crystal & space group & system & theory & result \\
\hline
monoclinic Mo2HfO8 & C2/c & - & HSE06 & calculated smallest valence-to-conduction band gap at the same k-point 4.554 eV \\
CdSr2I6 & C2/m & on the lattice of Sr2MgI6 & PBEsol & calculated smallest valence-to-conduction band gap at the same k-point 2.207 eV \\
Al2Co2Ti & I4/mmm & - & optB86b-vdW & ΔEf -0.33 eV/atom \\
Heusler InPd2Zr & - & - & LDA & density of states N(E) averaged over approximately EF ± 0.2 eV 0.665 states/eV per atom; average Fermi velocity 3.920 10⁵ m/s \\